Calculated properties

* HfGeO4 (P4/nbm): DFT (PBEsol) B0 246 GPa [experiment: HfGeO4 (I41/a): bulk modulus 242 GPa]